Computed values

When triclinic C16H30Al2N2O2 in P-1 is calculated with r2SCAN+rVV10, the stiffness coefficient c11 is 15.4 GPa, the stiffness coefficient c12 is 8.2 GPa, the stiffness coefficient c13 is 10.8 GPa, the stiffness coefficient c22 is 19.4 GPa, the stiffness coefficient c23 is 7.8 GPa and the stiffness coefficient c33 is 20.8 GPa. We ran r2SCAN + spin-orbit coupling on K2Tc3S6 in C2/c and found that its VB spin splitting is 0.00 meV, its VB spin-splitting coefficient α is 0.00 eV Å, its conduction-band spin splitting is 0.00 meV and its spin-splitting parameter α of the conduction band is 0.00 eV Å. When tetragonal AgScSe2 in P-421m is calculated with DFT (r2SCAN), the B0 is 66 GPa. We ran DFT (r2SCAN) on tetragonal Zr2CuAl in P4/mmm and found that its ε1 at 633 nm is -6.0 and its imaginary part of the dielectric function at 633 nm is 20.